Computed values

Within DFT-LDA, the (101) surface of Ba9In4 (I4/m) (16.2 Å film) (remark: doubtful: it includes the strain energy of another functional's geometry) is found to have an E_surf of 0.64 J m-2. Within GGA-PBEsol, triclinic Pb7 S2 Se2 Te3 (110) (P1̄) (film thickness 8.5 Å) is found to have an E_surf of 0.38 J m-2. Within r²SCAN, tetragonal Hf5 In2 Nb1 (100) (I4/mmm) (film thickness 6.5 Å) is found to have an E_surf of 1.72 J m-2. orthorhombic ordered AlAs₀.₅Sb₀.₅ (110) (Amm2) (film thickness 7.7 Å) was studied in GGA-PBEsol, where its E_surf equals 0.41 J m-2.